With DFT (r2SCAN), we obtain for TiNbCo3Al3 (R-3m) a volume of 13.3 Å³ per atom.
With PET-OMAD-S+D3(BJ) (machine-learned potential), we obtain for the silver gallium aluminum oxide Ag₂GaAlO₄ (C2/m) (at 15 GPa) a volume of 9.8 Å³ per atom.
Calculations on MnCuCd₂ intermetallic (P4/mmm) (-1.2% biaxial strain in the (001) plane) with DFT-PBE yield a volume of 17.2 Å³ per atom.
Calculations on Fe3PtNi8 (Pmmm) with DFT-PBEsol yield a volume of 11.0 Å³ per atom.
Calculations on BiSbSeTe₂ (Cm) with DFT (LDA) yield a volume of 30.1 Å³ per atom.
With MACE-MPA-0 (machine-learned potential), we obtain for the beryllium selenide BeSe (P4₂/mnm) a volume of 18.7 Å³ per atom.
With AM05, we obtain for CuAlSn intermetallic (I4mm) a volume of 17.5 Å³ per atom.
Calculations on Au₄PbBi intermetallic (F4̄3m) (+1.6% biaxial strain in the (001) plane) with DFT-PBE yield a volume of 22.5 Å³ per atom.